DFT results

1. C interstitial near the SiO2/4H-SiC(11-20) interface, at a depth of 4.7 Å in amorphous SiO2 from interface 1, first shell of 2 O + 1 Si for defect charge +2 and 1 O + 2 Si for -2: HSE06 (remark: one site in one model; includes a wider rearrangement of the stack; not converged with the cell's size; this method missed its lab check; includes rebonding) ε_vert(-1 → 0) − E_VBM of 4H-SiC 0.13 eV, reorganization energy in the final charge state, q = -1 → 0 2.46 eV, ΔQ (0/-1) 14.5 amu^½ Å